Calculated properties

At the r²SCAN level, an extra Ir atom in porous OSG (SiCOH) with CH3:Si = 2:3 (-1 charge state, Fermi level at the middle of the gap, averaged over supercells using the most stable site in each) (remark: not checked against measurements; the glass is a bond-switching model) shows a solution energy relative to bulk Ir of 4.94 eV and a solution energy relative to an isolated Ir atom of -2.16 eV.
According to r2SCAN+rVV10, a gain peak (mostly the O-H stretch of hydrogen-bonded OH bonded to Si) in the infrared difference spectrum (after less before, reacting groups only, field normal to the surface, 20 cm-1 line width) of the step O-MoCl3(OH)* + H2O → O-MoCl2(OH)2* + HCl (earlier: MoCl5 binds at O-H and loses Cl as HCl, then H2O replaces the grafted group's Cl with OH, releasing HCl) on α-cristobalite SiO2(101) surface with 4.9 single silanol groups per nm² (in-plane cell area of 1.6 nm²) (remark: not checked against measurements; the product may have lower forms) has an IR band strength gained per cell, quoted for a single line with the same peak height of 170 km/mol.
According to HSE06 on r2SCAN geometries, an In atom (neighbours O at 2.09, 2.15, 2.19, 2.19 and 2.30 Å; H at 1.83 Å; nearest metal Ga at 3.00 Å; 1.83 Å from the defect) at an O vacancy holding two H (charge 0; as two H on metals; the missing O was bonded to 1 In, 1 Ga and 2 Zn; nearest metals Zn at 1.9 Å, Zn at 2.0 Å, In at 2.2 Å, Ga at 2.3 Å and Ga at 3.6 Å) in amorphous In-Ga-Zn-O (In:Ga:Zn = 1:4:1) (remark: such values missed their lab check, which had only other elements; a learned potential made the glass; includes a lasting rearrangement of the glass) has an indium-115 quadrupolar coupling C_Q of -140 MHz and a ηQ of 0.50.
At the ωB97M-V/SMD//B3LYP-D4 level, the acid hydrolysis of the Si-O bond in the silicon oxynitride cluster model Si(OH)3-OSi(NH2)3 by aqueous H3O⁺ (plus 3 explicit H2O, etchant conc. 1 M, proceeding associatively) (remark: this method missed its lab check) shows a gas-phase electronic term ΔE‡_gas of the Gibbs energy of activation at 25 °C of 135.4 kJ/mol, a continuum solvation correction ΔΔG_solv to the free-energy barrier at 25 °C of -41.6 kJ/mol, a ZPE contribution to ΔG‡ at 25 °C of 0.4 kJ/mol, a thermal enthalpy contribution to ΔG‡ at 25 °C of 1.1 kJ/mol and an entropic component of the activation free energy (−TΔS, 25 °C) of -2.9 kJ/mol.
According to RPBE on r2SCAN geometries, substitutional Zn on the Zr site in amorphous Cu50Zr50 (average over sites) (remark: not checked against measurements; a learned potential made the glass; only 1 site gave a value) has an E_f of the substitutional defect relative to bulk Zn and bulk Zr of 0.10 eV.
According to rev-vdW-DF2, the reaction SiH3CH3* → CH3* + SiH3* on Ni-terminated δ-Ni2Si(100) (axes b < a < c) precovered with 13.4 Si per nm² (in-plane cell area 1.05 nm²) (remark: the surface itself rearranges) has a breaking C-Si bond distance at the TS of 2.21 Å, a magnitude of the TS imaginary frequency with the slab atoms held fixed of 386 cm⁻¹, a transition-state net Bader charge of the adsorbate of -0.16 e and a ΔE_ZPE‡ for the forward reaction of -0.04 eV.
At the rev-vdW-DF2 level, an ordered monolayer of the thiol C8H18S (R-SH → RS* + ½ H2, R = octyl) on pristine (0001) facet of Re (remark: this kind of calculation missed its lab check) shows a SAM packing density with the lowest energy per adsorbate (3.81 vs 4.36 vs 5.08) of 3.81 molecules/nm².
According to r2SCAN with a full core hole, an O atom (of a hydroxyl; neighbours Zn at 2.03 Å (which has 4 O), Zn at 2.07 Å (4 O), In at 2.33 Å (6 O); H at 0.965 Å; 0.97 Å from the defect) at interstitial H (charge +1; as a hydroxyl; nearest metals Zn at 2.6 Å, Zn at 2.6 Å, Zn at 2.7 Å, In at 2.9 Å and Ga at 3.1 Å) in amorphous InGaZnO4 generated with a cooling rate of 270 K/ps (1 eV line broadening, absolute energy scale set by the measured peak of ZnO) (remark: not checked against measurements; a learned potential made the glass) has an oxygen K-edge photoabsorption cross section at peak 1 of 3 of 1.23 Mb, an O K-edge absorption cross section at the 2nd of 3 peaks of 0.61 Mb and an O K-edge XANES intensity at the top of peak 3 of 3 (as a cross section) of 0.52 Mb.
At the r2SCAN-D4/SMD//B3LYP-D4 level, the aqueous cleavage of the Si-O bond of SiF3-OSi(OH)3 (a cluster model of SiO2) by HF2⁻ (2 further explicit waters, etchant at 1 mol/L, associative path) (remark: this method missed its lab check) shows a ΔG‡ at 25 °C (maximum rise in G from the reactants or any prior minimum) of 26.4 kJ/mol and a log10 k (Eyring, per bond, k in s⁻¹, 25 °C, 1 M etchant) of 8.2.
According to rev-vdW-DF2//r2SCAN+rVV10, the reaction Cu(acac)2 → Cu(acac)* + acac* (dissociative adsorption) on uncovered W(110) surface (A = 1.13 nm² per surface cell) (remark: not checked against measurements) has a reactant adsorption energy (negative if bound) of -5.44 eV and an energy of the product at the best site found, relative to the separated reactants of -5.25 eV.
According to r2SCAN molecular dynamics, the recoil ejection of O from the surface of bare tetragonal SrTiO3(001), TiO2-ended (kick along the outward normal to the O atom, which has 2 O-Sr and 2 O-Ti bonds to the surface and is outermost, 1.21 nm² cell at 0 K, one trajectory after a recoil of 10.23 eV) has a strongest attractive force pulling the oxygen atom back towards the surface of 4.76 eV/Å, an outward normal displacement of O at peak force of 1.52 Å, an outgoing angle θ_out measured from the normal as the O gets clear of the surface of 37 °, a lateral kinetic energy of the O atom as it clears the surface of 0.28 eV, a kinetic energy Ek of the slab as the oxygen atom comes free of the surface of 1.23 eV and a Δr_max of the slab atoms as the ejected O comes clear of 0.50 Å.
At the rev-vdW-DF2 level, H2 adsorbed on Rh(111) precovered with 2.5 Me-amd per nm² (1.57 nm² cell, Me-amd: N,N'-dimethylacetamidinate) (remark: it may split as it lands) shows a closest H(ads)–Rh(surf) contact of 1.68 Å and a d_H–H of the adsorbed species of 0.95 Å.
According to HSE, Ga-site Ti paired with a H interstitial in β-Ga2O3 [C2/m, #12] (charge +1, spin 1/2, on the Ga site with 6 O at a mean 2.00 Å, about C1 symmetry, nucleus: Ga with 4 O at 1.83 to 1.88 Å, 3.46 Å from the atom with the most spin) (remark: rough, as it's sensitive to the k-mesh; the isotropic part lacks core polarization) has a gallium-69 hyperfine parameter along the principal axis of weakest coupling of 15.5 MHz, a gallium-69 hyperfine parameter along the principal axis of second-strongest coupling of 15.9 MHz and a largest-magnitude principal value of the ⁶⁹Ga hyperfine tensor of 17.9 MHz.
At the optB88-vdW//rev-vdW-DF2 level, CH3NH2* → CH3* + NH2* on Al/Ru-terminated RuAl(110) (remark: the same calculation in rev-vdW-DF2 missed its lab check) shows an intrinsic activation energy of the surface step, from the adsorbed reactant of 2.11 eV and an Ea,app (from the gas-phase reactant) of 0.87 eV.
At the transition-state theory on rev-vdW-DF2//r2SCAN+rVV10 level, the reaction BCl3 → BCl2* + Cl* (dissociative adsorption) on uncovered Pt(111) surface (A = 1.07 nm² per surface cell) (remark: r2SCAN+rVV10 missed its lab check on barriers; its electronic state is in doubt) shows a log₁₀ of the first-order rate constant for reaction from the adsorbed state, in s⁻¹, at 100 °C of 11.5, a log₁₀ of the first-order rate constant for reaction from the adsorbed state, in s⁻¹, at 200 °C of 11.8, a log₁₀ of the first-order rate constant for reaction from the adsorbed state, in s⁻¹, at 300 °C of 12.1 and a log₁₀ of the first-order rate constant for reaction from the adsorbed state, in s⁻¹, at 400 °C of 12.2.
At the r2SCAN with HSE06 band edges level, a Cr interstitial in rhombohedral YOF [R-3m, #166] (remark: a lower state may be missing; an unsure finite-size correction; such peaks were too low in GaN) shows a PL peak position for radiative electron capture by the +3 charge state of 1.66 eV.